{"compound": "a 6-atom Co cluster on TiN(111), with a full layer of NH in the places of the next N", "system": "lowest form found, unreacted with the surface", "method": "RPBE", "remark": "the same calculation in r2SCAN+rVV10 missed its lab check; the intact adatom is only metastable; rests on an intact structure that is metastable against reacting with the surface; an idealized termination", "average adatom–adatom binding energy per atom of the cluster, isolated-adatom reference (positive = attractive) [eV]": 0.17, "detachment energy of one atom to an isolated adatom [eV]": 0.05}
{"compound": "gaseous Cu(nacnac)(NH3)", "system": "name: ammine(N,N'-dimethyl-2,4-pentanediiminato)copper", "method": "G0W0@ωB97X-D3(BJ)//ωB97X-D3(BJ)", "remark": "not checked against measurements", "negative of the energy of occupied level 25 relative to vacuum, counted from the highest, degenerate levels grouped [eV]": 21.9, "negative of the energy of occupied level 26 relative to vacuum, counted from the highest, degenerate levels grouped [eV]": 22.9, "negative of the energy of occupied level 27 relative to vacuum, counted from the highest, degenerate levels grouped [eV]": 23.5, "negative of the energy of occupied level 28 relative to vacuum, counted from the highest, degenerate levels grouped [eV]": 27.1, "negative of the energy of occupied level 29 relative to vacuum, counted from the highest, degenerate levels grouped [eV]": 29.0}
{"compound": "ScAl7N8", "space_group": "Cm", "system": "Au on Al's site, an ordered alloy, on the 2a site with 4 N neighbours at a mean 1.91 Å", "method": "r2SCAN", "remark": "the spin is unsure", "no. of unpaired e⁻ (charge +1)": 1, "no. of unpaired e⁻ (charge -1)": 1, "no. of unpaired e⁻ (charge -2)": 0.0, "local magnetic moment on the Au atom in charge state +1, within its PAW sphere [Bohr magnetons]": 0.21, "local magnetic moment on the Au atom in charge state -1, within its PAW sphere [Bohr magnetons]": 0.27}
{"compound": "intermediate in the aqueous oxidation of the Si-H bond of Si(OH)-H on an edge of a ten-atom cage cut from silicon and capped with H, as on a (100) face (a cluster model of silicon) by peracetic acid with HF", "system": "3 further explicit waters, etchant at 1 mol/L, its parts already together, multistep oxidation; at this point: adduct", "method": "ωB97M-V/SMD//B3LYP-D4", "Wiberg bond index of the Si–H bond to the leaving group": 0.92, "charge of the central Si in Knizia's intrinsic atomic orbital scheme [e]": 0.66, "intrinsic atomic orbital (IAO) charge of the departing hydrogen [e]": -0.14}
{"compound": "AlN(10-10), with one OH on each top Al and one H on each top N", "system": "W atom (in F5W; bonded to 5 F, and to O of the surface) of the adsorbed product of the step O-H* + WF6 → O-WF5* + HF, coverage 1.08 per nm²", "method": "r2SCAN+rVV10", "remark": "the surface is metastable, as it has a lower form; the product may have lower forms", "shortest W–F bond [Å]": 1.83, "longest W–F bond length [Å]": 1.89, "d(W–O_surf) [Å]": 1.81, "Δz above the uppermost heavy atom of the adsorbate-free surface [Å]": 1.7}
{"compound": "aqueous Si-O scission with H₃PO₄ as the etching species (Si(OH)₂F-OSiH₃ cluster for SiO₂)", "system": "associative attack at 1 molar etchant, with 6 more water molecules included explicitly", "method": "LC-ωPBE-D3(BJ)/SMD//B3LYP-D4", "remark": "this method missed its lab check", "effective activation Gibbs energy at 25 °C (maximum rise above the lowest preceding minimum, reactants included) [kJ mol⁻¹]": 62.5, "log10 of the Eyring rate constant per bond (s⁻¹) at 25 °C and 1 M etchant": 1.8}
{"compound": "TiSi (titanium monosilicide)", "space_group": "Pnma", "system": "chromium interstitial defect", "method": "r2SCAN", "remark": "not checked against measurements", "dissolution energy of Cr, referenced to bulk Cr [eV]": 4.30}
{"compound": "adsorbed CH₃OH splitting into adsorbed CH₃ and OH on tetragonal MoSi₂(110) with Mo/Si termination", "method": "rev-vdW-DF2", "remark": "this method missed its lab check", "Ea from the adsorbed reactant [eV]": 1.57, "Ea,app (from the gas-phase reactant) [eV]": 0.70}
{"compound": "clausthalite (lead selenide)", "system": "strontium at the lead position", "method": "r2SCAN+rVV10", "QTAIM charge of the Sr atom with the defect in the 0 charge state [e]": 1.49}
{"compound": "O-site vacancy in 1:3 In:Zn amorphous oxide (cation atomic ratio)", "system": "number of atoms: 153, sample index: 5, Fermi level: CBM, reference: ½O₂", "method": "HISS", "remark": "a learned potential made the glass; not checked against measurements", "defect formation energy at the lowest-energy site, q = +2 [eV]": 2.69}
{"compound": "complexation equilibrium [Pt(C₂O₄)(H₂O)₂](aq) + C₂O₄²⁻(aq) ⇌ [Pt(C₂O₄)₂]²⁻(aq) + 2 H₂O", "system": "ligand, in any protonation state: oxalate", "method": "ωB97M-V/SMD//B3LYP-D4 with no outer waters", "remark": "this method missed its lab check; the method's mean absolute error on like measurements is 9.3 log units", "log10 of the stability constant at 25 °C": 18.2, "standard reaction Gibbs energy at 25 °C [kJ mol⁻¹]": -104.0}
{"compound": "amorphous gallium-zinc oxide (1:2 Ga:Zn)", "system": "Ga atom (bonded to 4 O; 2.96 Å from the defect) at interstitial H (charge -1; as a hydroxyl; nearest metals Zn at 2.5 Å, Ga at 2.5 Å, Zn at 2.6 Å, Ga at 2.7 Å and Zn at 2.8 Å)", "method": "LAK on r2SCAN geometries", "remark": "such values missed their lab check; a learned potential made the glass; it may ionize in a larger cell; metals trap two of the electrons, and in HSE06 such forms are almost never as stable as charge +1", "quadrupole interaction constant C_Q of the ⁷¹Ga nucleus [MHz]": 7.4}
{"compound": "amorphous indium-zinc oxide (2:1 In:Zn)", "system": "Zn atom (bonded to 4 O; 2.95 Å from the defect) at an O vacancy holding one H (charge -1; as H on metal; the missing O was bonded to 3 In; nearest metals In at 1.9 Å, In at 2.0 Å, In at 2.7 Å, Zn at 3.0 Å and Zn at 3.1 Å)", "method": "HSE06 on r2SCAN geometries", "remark": "such values missed their lab check; a learned potential made the glass; it may ionize in a larger cell; metals trap two of the electrons, and in HSE06 such forms are almost never as stable as charge +1", "⁶⁷Zn quadrupole coupling constant (C_Q) [MHz]": -16.7}
{"compound": "gas-phase dissociation Sc(OH)(OiPr)2⁺ → Sc(OiPr)2⁺ + OH", "method": "ωB97M-V//ωB97X-D3(BJ)", "remark": "not checked against measurements", "dissociation energy at 0 K [eV]": 2.19}
{"compound": "MgZnO₂ (Pmc21) with Al replacing 12.5% of the Zn atoms, i.e. 2.6×10²¹ Al atoms per cm³", "system": "atomically ordered alloy, neutral dopants on a regular lattice, r2SCAN cell of the dopant-free crystal, SOC off", "method": "HSE06 on r2SCAN geometries", "remark": "not checked against measurements", "EF relative to the CB edge (undoped host, rigid bands, equal number of added electrons) [eV]": 1.589, "N(EF) of the undoped host with rigid bands filled to the same electron concentration [per eV per cm³]": 3.3e+21}
{"compound": "bimolecular oxidative-addition reaction between Ni(CO)₃(g) and PH₃(g) producing NiH(PH₂)(CO)₃(g)", "method": "transition-state theory with Eckart tunneling on r2SCAN-D4//ωB97X-D3(BJ)", "remark": "the same calculation in ωB97M-V missed its lab check on rates; a far lower saddle may exist; may be far slower at low pressure", "log10 of the high-pressure-limit rate constant (cm³ molecule⁻¹ s⁻¹) at 100 °C": -26.6, "log10 of the high-pressure-limit rate constant (cm³ molecule⁻¹ s⁻¹) at 200 °C": -23.8, "log10 of the high-pressure-limit rate constant (cm³ molecule⁻¹ s⁻¹) at 300 °C": -21.9, "log10 of the high-pressure-limit rate constant (cm³ molecule⁻¹ s⁻¹) at 400 °C": -20.5}
{"compound": "dissociation of adsorbed SiH₂I₂ into SiH₂I* and I* on Si-terminated NbSi₂(101̄2) bearing 7.8 CH₃O per nm²", "system": "supercell area of 1.53 nm²", "method": "RPBE//rev-vdW-DF2", "remark": "the surface itself rearranges; the layer rearranges into a higher form than its reference, and a lower one may exist; an adsorbed state may be short-lived; the saddle has no imaginary mode on a rigid slab", "transition-state energy relative to the separately adsorbed products [eV]": 2.68}
{"compound": "bare Cu(110) surface", "system": "ordered monolayer of the amine C4H11N (R-NH2 → RNH2*, R = butyl), 3.72 molecules/nm², 1 per cell", "method": "rev-vdW-DF2", "remark": "not checked against measurements", "substrate work function before coating [eV]": 4.74}
{"compound": "substitutional Zn at the Ti site 0.2 Å below the Si/Ti-terminated Ti₅Si₃(0001) surface", "method": "RPBE on rescaled rev-vdW-DF2 geometries", "remark": "the same calculation in rev-vdW-DF2 missed its lab check on pure metals", "Zn-for-Ti substitution energy vs. solid zinc and titanium [eV]": 0.47, "E_seg (vs. equivalent site 5.1 Å deep, negative when this site is preferred) [eV]": -1.24}
{"compound": "substitutional nitrogen impurity (N_O) in amorphous In-Ga-Zn-O of composition In:Ga:Zn = 1:4:1", "system": "3-fold O site, pre-defect bonds to Ga of 1.85/1.91/2.01 Å", "method": "HSE06", "remark": "a learned potential made the glass; not checked against measurements, and a related check on crystals missed; the RPA puts such levels lower in energy; one site in one model; includes a lasting rearrangement of the glass", "(+/-) charge transition level below the CBM [eV]": 0.76}
{"compound": "gaseous Co(tBu-dad)2⁺", "system": "triplet, cation of: bis(1,4-di-tert-butyl-1,4-diazabutadiene)cobalt", "method": "ωB97X-D3(BJ)", "net atomic charge of cobalt in the Hirshfeld scheme [e]": 0.32, "least positive Hirshfeld charge on one 1,4-di-tert-butyl-1,4-diazabutadiene ligand [e]": 0.07, "most positive Hirshfeld charge on one 1,4-di-tert-butyl-1,4-diazabutadiene ligand [e]": 0.62, "Hirshfeld spin population ρ_spin(Co)": 2.53, "lowest Hirshfeld spin population on one 1,4-di-tert-butyl-1,4-diazabutadiene ligand": -0.64, "highest Hirshfeld spin population on one 1,4-di-tert-butyl-1,4-diazabutadiene ligand": 0.12}
{"compound": "monoclinic ZrO2", "space_group": "P21/c", "system": "interstitial O next to interstitial O, charge +1, at a 3-fold site of O, C1 symmetry", "method": "RPBE at r2SCAN's lattice", "d_min(O–O) at the defect [Å]": 1.412, "2nd-shortest O-O bond length at the defect [Å]": 1.487}
{"compound": "intermetallic Ru₂Al₃", "space_group": "I4/mmm", "system": "disorder due to antisite defects, degree of long-range order 0.75 on a scale from 0 (random) to 1 (ordered), ferromagnetic initial guess", "method": "LDA on PBEsol geometries", "remark": "relaxed without spin", "density of states at the Fermi level [states/(eV atom)]": 0.42, "per-atom energy increase over the pristine crystal [eV atom⁻¹]": 0.182}
{"compound": "α-quartz germanium dioxide", "system": "complex of hafnium at the germanium position and hafnium at the germanium position, charge +1, spin 1/2, about C1 symmetry, nucleus: Ge with 4 O at 1.72 to 1.75 Å, 3.68 Å from the atom with the most spin", "method": "DD-PBE0 on HSE06 geometries", "remark": "a lower, rearranged state exists; the isotropic part lacks core polarization", "⁷³Ge Fermi contact hyperfine interaction [MHz]": 1.81, "b(⁷³Ge) (hyperfine tensor with A∥ = a + 2b) [MHz]": -0.08}